{"formula": "aqueous conversion of [Cd(C3H4N2)2(H2O)4]²⁺ (octahedral, singlet, ligand bound by 2 ring N, protonated at ring N ×2) to [Cd(C3H4N2)2(H2O)3]²⁺ (trigonal bipyramidal, singlet, ligand bound by 2 ring N, protonated at ring N ×2)", "case": "balanced by liquid water; ligand, in any protonation state: pyrazole", "xc": "PBE0-D3(BJ)/SMD//B3LYP-D4 with no outer waters", "remark": "not checked against measurements", "change in standard Gibbs free energy at 25 °C [kJ mol⁻¹]": 3.6}